CoIBr (Pna2_1, no. 33) by r2SCAN → E_f -0.46 eV per atom
CoNi4In (F-43m) by r2SCAN → net magnetic moment μ 0.54 μB per atom
Tl2HgI4 (Pnma, no. 62) by r2SCAN+rVV10 → E_f -0.52 eV per atom
BiO2 (bismuth dioxide) (C2/c, no. 15) by r2SCAN+rVV10 → E_f -1.18 eV per atom
Be4OF6 (C2, no. 5) by r2SCAN+rVV10 → mean atomic volume 9.4 Å³/atom
SrGe3O6 (P-31c, no. 163) by r2SCAN → mean atomic volume 12.8 Å³/atom
PrLuO3 perovskite by PBE (remark: 4f moments left out) → net magnetic moment μ 0.00 μB per atom
CaBe2F6 (P2, no. 3) by HSE06 → mean atomic volume 11.5 Å³/atom